Al3N2P (Imm2), +0.8% biaxial strain in the (001) plane by PET-OMat-S (machine-learned potential) → atomic volume 13.4 Å^3/atom
InSbS4 (#10), -1.5% [010] uniaxial strain by optPBE-vdW → atomic volume 24.0 Å^3/atom
Cs2HgI (#63) by DFT-PBEsol → atomic volume 53.7 Å^3/atom
KAuH3 (I4/mmm) by hybrid DFT (HSE06) → atomic volume 15.2 Å^3/atom